Simulation summary

We ran r2SCAN on a (11-20)-oriented surface of hexagonal Ru7Co (space group P-6m2, hexagonal) (film 6.7 angstroms in thickness) and found that its density of states within about 0.2 eV of the Fermi level is 1.028 states/eV per atom, its spin polarisation near the Fermi level is 0.50 % and its largest spin moment on one atom is 2.124 μB.

We ran vdW-DF-cx on a (100)-oriented surface of monoclinic FePd2Ni6 (space group C2/m, monoclinic) (film 10.2 angstroms in thickness) and found that its density of states within about 0.2 eV of the Fermi level is 1.305 states/eV per atom, its spin polarisation near the Fermi level is -77.32 % and its largest spin moment on one atom is 2.838 μB.